First-principles data

| Compound | Space group | Case | Method | Remark | Result |
|---|---|---|---|---|---|
| Cl2HfO6P2 | P-3m1, no. 164 | - | MS2 | doubtful: the result may have an error that comes from the set-up or the analysis | mean electron effective mass 1.17 electron masses |
| Ag2Al2S2SeTe | P1, no. 1 | - | GGA-PBEsol | doubtful | mean electronic relative permittivity 7.248; long-wavelength refractive index (mean over directions) 2.692 |
| AlAs2GaIn6Sb6 | Cm, no. 8 | - | GGA-PBEsol | - | mean distance from Ga to its 4 nearest neighbours 2.688 Å; mean distance from Al to its 4 nearest neighbours 2.701 Å |
| BGa3P4 | Amm2, no. 38 | neutral B_i defect, relative to the pure elements, supercell of 32 atoms | r²SCAN | - | formation energy 1.6 eV |
| SnGe3 | C2 | (100) surface, 4.2 Å film, hydrogen-capped | PET-MAD-S 1.6 (machine-learned potential) | - | surface energy relative to the bulk and H2 molecules 0.447 J/m² |
| ScFe2SnO6 | R3 | Bi substituting for Sn, 1 in 4 | HSE03 | - | largest spin moment on one atom 4.111 μB |
| Ni2Sc2Zn | Immm, no. 71 | - | GGA-PBEsol | - | elastic Debye temperature 371.3 K |
| gadolinium ditelluride | P4/nmm, no. 129 | - | GGA-PBEsol | - | net magnetic moment 2.3 μB per atom |